Within RPA, on RPBE's structures, a PdAg3(111) slab (space group Pm-3m) (sites: 1) is found to have an adsorption energy of O in the RPA of 1.79 eV, an adsorption energy of OH in the RPA of 0.45 eV and an adsorption energy of O less that of OH in the RPA of 1.34 eV.